Calculated properties

low-density amorphous InGaZnO4 (5.53 g/cm³), In atom (neighbours O at 2.06, 2.15, 2.20, 2.22, 2.23 and 2.23 Å; nearest metal Zn at 3.07 Å; 5.24 Å from the defect) at an O vacancy holding one H (charge 0; as H on metal; the missing O was bonded to 2 In and 1 Zn; nearest metals Zn at 1.9 Å, In at 2.2 Å, In at 2.2 Å, In at 3.2 Å and Zn at 3.2 Å) / HSE06 on r2SCAN geometries (remark: not checked against measurements; a learned potential made the glass; it may ionize in a larger cell; this method's Ga and In couplings were 30 to 70% too small in two measured radicals; the isotropic part lacks core polarization; this form is never the stable one in HSE06) / a_iso(¹¹⁵In): 52.1 MHz / principal value of A(¹¹⁵In) with the smallest magnitude: 51.2 MHz / intermediate-magnitude principal value of the ¹¹⁵In hyperfine tensor: 51.7 MHz / principal value of A(¹¹⁵In) with the largest magnitude: 53.4 MHz